Calculated properties

compound  space group  system  method  remark  result
clean amorphous InGaZnO4 surface  -  reaction ZnEt2 → ZnEt* + Et* (dissociative adsorption), lateral cell size 1.16 nm²  rev-vdW-DF2//r2SCAN+rVV10  not checked against measurements; one patch of a glass that a learned potential made  adsorption energy before reaction (negative if bound) -1.35 eV; reaction energy (from the separated reactants to the product) -1.73 eV; reaction energy (from the separated reactants to the product, at the best site found) -2.19 eV
[TiO(H2O)5]²⁺ + C6H5NO2 ⇌ [TiO(C6H5NO2)(H2O)4]²⁺ + H2O in water  -  ligand, in any protonation state: picolinate  LC-ωPBE-D3(BJ)/SMD//B3LYP-D4 with no outer waters  not checked against measurements, and ωB97M-V/SMD's mean absolute error on binding constants is 9.3 log units  log10 of the equilibrium constant at 25 °C 4.1
La on Si's site near the interface of SiO2 on the polar faces of 4H-SiC  -  0.9 Å into the 4H-SiC from interface 2, the C face, (000-1), of 4H-SiC against SiO2, at a site bonded to 4 C  TASK  one site in one model; shallow levels aren't counted; includes a wider rearrangement of the stack; its depth differs with its charge  stable charge with the Fermi level at the VBM of 4H-SiC 1 e; stable charge with the Fermi level at the CBM of 4H-SiC -3 e
rutile germanium dioxide  #136  Cd replacing Ge (Cd(Ge)), charge 0, spin 1, about D2h symmetry, nucleus: O with 2 Ge at 1.84 to 1.87 Å and 1 Cd at 2.06 Å, 2.06 Å from the atom with the most spin, mean of 4 alike  r2SCAN on HSE06 geometries  in a test radical the isotropic part was over 25% off the all-electron value  isotropic ¹⁷O hyperfine coupling a -25.4 MHz; axial ¹⁷O hyperfine coupling b (A∥ = a + 2b) -19.7 MHz
reaction Al(CH3CH(CH2)CH3)2(iPr-amd)* → Al(CH3CH(CH2)CH3)(iPr-amd)* + CH3CH(CH2)CH3* on Al/Cu-terminated η2-CuAl(001) (axes b < c < a)  -  iPr-amd: N,N'-diisopropylacetamidinate  r2SCAN+rVV10//rev-vdW-DF2  the same calculation in rev-vdW-DF2 missed its lab check  activation barrier from the adsorbed reactant 0.15 eV; energy of the transition state relative to the gas-phase reactant -1.29 eV
KTaO3 (potassium tantalate)  #221  cubic perovskite structure, stretched along [110] with the remaining stresses relaxed to zero  r2SCAN meta-GGA  run without spin, though a magnetic state lies lower at the highest stress; past the first instability in r2SCAN  true tensile stress (at 15% tensile strain) 38.8 GPa; true tensile stress (at 17.5% tensile strain) 43.7 GPa; true tensile stress (at 20% tensile strain) 48.1 GPa; true tensile stress (at 22.5% tensile strain) 51.8 GPa; true tensile stress (at 25% tensile strain) 55.0 GPa; true tensile stress (at 27.5% tensile strain) 57.7 GPa
bare Rh(111)  -  ordered monolayer of the carboxylic acid C7H6O2 (R-COOH → RCOO* + ½ H2, R = phenyl), 3.22 molecules per nm², 1 per cell  optB88-vdW on rev-vdW-DF2 geometries  not checked against measurements; noisy by about 0.05 eV  work function of the uncoated surface 5.47 eV
monoclinic hafnium oxide  -  Ta-N pair (Ta(Hf)–N(O)), charge +1, spin 1/2, on the O site with 3 Hf at a mean 2.08 Å, about C1 symmetry, nucleus: Ta with 6 O at 1.94 to 2.17 Å and 1 N at 2.02 Å, part of the defect, 2.02 Å from the atom with the most spin  PBEsol on HSE06 geometries  transition-metal guests' couplings missed their lab check; this charge is never the stable one; the PAW potential made test molecules' isotropic parts too large; the isotropic part lacks core polarization  isotropic ¹⁸¹Ta hyperfine coupling a -68.3 MHz
the gas-phase dissociative electron attachment e⁻ + Zr(OMe)4(SMe2) → Zr(OMe)3(SMe2) + OCH3⁻  -  -  ωB97M-V//ωB97X-D3(BJ)  not checked against measurements  thermochemical threshold energy at 0 K 3.35 eV
V_Ga near the interface of Al2SiO5 with the (0001) face of GaN  -  distance from interface 1 3.5 Å, within GaN, (0001) Ga-face in contact with Al2SiO5  HISS  one site in one model; a metastable level in HSE06; the defect moves or rebonds away from this site; includes a wider rearrangement of the stack; the same calculation in HSE06 missed its lab check  transition level above valence band of GaN (+2/+1) 2.42 eV
Ti5Si3 (pentatitanium trisilicide)  #193  He interstitial defect (He(i)), He partial pressure 1 bar, compound phases not considered  r2SCAN meta-GGA  not checked against measurements  log10 of the solubility in He atoms per host atom (100 °C) -38.0; log10 of the solubility in He atoms per host atom (400 °C) -24.2; log10 of the solubility in He atoms per host atom (800 °C) -17.7
baddeleyite (zirconia)  -  Sc-N pair (Sc(Zr)–N(O)), charge -1, spin 1/2, on the O site with 4 Zr at a mean 2.21 Å, about C1 symmetry, nucleus: O with 3 Zr at 2.05 to 2.18 Å, 2.83 Å from the atom with the most spin  DD-PBE0 on HSE06 geometries  this charge is never the stable one  isotropic ¹⁷O hyperfine coupling a -6.98 MHz; axial ¹⁷O hyperfine coupling b (A∥ = a + 2b) -4.91 MHz; quadrupole coupling eQVzz/h of ¹⁷O -0.59 MHz; net spin on the atom (in its Voronoi cell) 0.029 electrons